Computed values

## process Ti(NH3)I2(a) → Ti(NH2)(HI)I(a) at the N/Ti-terminated TiN(100) surface
optB88-vdW//rev-vdW-DF2 results
remark: this method puts whole depositions too far uphill
reaction energy (each species adsorbed separately): 1.13 eV

## gaseous TaCl5(PMe3), name: pentachloro(trimethylphosphine)tantalum
r²SCAN-D4//ωB97X-D3(BJ) results
remark: not checked against measurements
vertical ionization energy: 9.20 eV
adiabatic ionization energy: 8.57 eV
vertical electron affinity: 1.69 eV
adiabatic electron affinity: 2.03 eV
anion vertical detachment energy: 2.28 eV

## Ti (titanium) (P6_3/mmc), diffusion of interstitial N, highest saddle point on the [001] migration path, N adjacent to 5 Ti
DFT (r2SCAN) results
Bader charge of N: -1.78 e
Bader volume of N: 12.3 Å³

## bare Mo(110), reaction Hf(NMe2)4 → Hf(NMe2)3* + NMe2* (Hf(NMe2)4 = tetrakis(dimethylamido)hafnium) at a full inhibitor layer of ethanol (bound by EtOH → C2H5O* + ½ H2; 5.9 per nm²), 1.54 nm² cell, gas at 10 Pa
transition-state theory on rev-vdW-DF2//r²SCAN+rVV10 results
remark: not checked against measurements; a product has no bond to the surface, and might desorb; the product can fall back, so it assumes a further step that takes 1 s; with estimated vibrations
log10 of the net rate per site in s⁻¹, ignoring competing reactions (150 °C): -39.8
log10 of the net rate per site in s⁻¹, ignoring competing reactions (250 °C): -35.9
log10 of the net rate per site in s⁻¹, ignoring competing reactions (350 °C): -33.2

## dissociative electron capture by gaseous AlH(OH)2 to give Al(OH)2 + H⁻
ωB97M-V//ωB97X-D3(BJ) results
remark: not checked against measurements
thermochemical threshold energy at 0 K: 2.96 eV

## one added water molecule (whole or as two hydroxyls) in amorphous In-Zn oxide (In:Zn = 1:3), at a site beside a void where it rests at charge 0 as two hydroxyls, with O bonded to Zn at 1.95 Å, In at 2.12 Å, and O bonded to Zn at 1.94 Å, Zn at 2.03 Å, In at 2.24 Å, Fermi level at the conduction band minimum, against water vapour
HISS results
remark: a learned potential made the glass; not checked against measurements, and a related check on crystals missed; without dispersion; one site in one model
formation energy (charge 0): -0.83 eV

## alpha-Al2O3 (R-3c), Ge on Al's site next to a vacancy of O, charge -2, spin 1/2, about C1 symmetry
PBEsol on HSE06 geometries results
net spin on all the Al atoms: 0.18 electrons
net spin on all the Ge atoms: 0.47 electrons
net spin on all the O atoms: 0.35 electrons

## NH2- and NH-covered beta-phase Si3N4(0001) (6.0 and 6.0 per nm², respectively), surface N atom (bonded to 2 Si, and to Ga of the adsorbate; 1.4 Å below the adsorbate-free surface's top heavy atom) beside the adsorbed product of the step N-H* + GaEt3 → N-GaEt2* + C2H6, adsorbed at a surface density of 0.67 × 10¹⁴ per cm²
r²SCAN+rVV10 results
remark: the product may have lower forms
shortest bond length N-Si: 1.71 Å
longest bond length N-Si: 1.72 Å
bond length N-Ga (to the adsorbate): 1.98 Å

## amorphous HfO2 with 6.7 OH per nm², reaction O-[C6H15Si]* + HfCp(NMe2)3 → O-Hf(C5H5)(NMe2)2* + [C6H15Si]NMe2 (HfCp(NMe2)3 = (cyclopentadienyl)tris(dimethylamido)hafnium) at a full inhibitor layer of butyl(dimethylamino)dimethylsilane (bound by SiMe2(nBu)(NMe2) + H* → SiC6H15* + C2H7N; 2.5 per nm²), 1.19 nm² cell
r²SCAN+rVV10 results
remark: not checked against measurements; from a constrained structure, not a true saddle; one patch of a glass that a learned potential made
transition-state energy (relative to the separated reactants): 3.62 eV
activation barrier (from the adsorbed state): 4.37 eV

## gaseous TaCl3Br2⁻, doublet, anion of: dibromotrichlorotantalum
ωB97X-D3(BJ) results
shortest Ta-Cl distance (center to ligand): 2.321 Å
longest Ta-Cl distance (center to ligand): 2.398 Å
shortest Ta-Br distance (center to ligand): 2.480 Å
longest Ta-Br distance (center to ligand): 2.556 Å
Br-Ta-Br angle: 90 degrees
smallest Br-Ta-Cl angle: 90 degrees

## Ag–Ta pair (neutral atoms, isolated), spin-polarized (unrestricted), lowest state found
scalar-relativistic r²SCAN results
net number of unpaired spins (1.5 Å apart): 4
net number of unpaired spins (1.6 Å apart): 4
net number of unpaired spins (1.8 Å apart): 4
net number of unpaired spins (2 Å apart): 4
net number of unpaired spins (2.2 Å apart): 4
net number of unpaired spins (2.4 Å apart): 4

## gas-phase dissociation SiCl2(NMe2)⁺ → SiCl(NMe2) + Cl⁺
ωB97M-V//ωB97X-D3(BJ) results
remark: not checked against measurements
dissociation energy at 0 K: 9.01 eV

## Si at the Σ3 (112)[1-10] symmetric tilt grain boundary in fcc Cu, 1.6 solute atoms per nm²
DFT (r2SCAN) results
remark: this method missed its lab check
segregation energy from its most stable site in bulk Cu (negative if bound) (most stable site): -0.16 eV

## gas-phase reaction GeH2(NMe2)2 → GeH2(NMe2) + NMe2
PBE0-D3(BJ) results
remark: not checked against measurements
bond dissociation enthalpy at 298 K: 276.0 kJ/mol
reaction entropy at 298 K and 1 bar: 196 J/(mol K)

## an adatom of Pd on free-standing monolayer 1T-HfS2
hybrid DFT (HSE06) results
remark: such values missed their lab check
transition level above valence band (+1/0): 0.24 eV
transition level below conduction band (+1/0): 1.94 eV
transition level relative to the vacuum level (+1/0): -6.81 eV

## Ir(111), with a quarter layer of O in fcc hollows (2×2), surface O atom (bonded to Ir, and to C and Al of the adsorbate; 0.9 Å above the adsorbate-free surface's top heavy atom) beside reacted AlMe2(OiPr) (split into C4H10AlO (on Ir and O) and CH3 (on O)), coverage 0.98 per nm²
r²SCAN+rVV10 results
remark: other products may be lower
bond length O-Ir: 2.14 Å
bond length O-C (to the adsorbate): 1.42 Å
bond length O-Al (to the adsorbate): 1.81 Å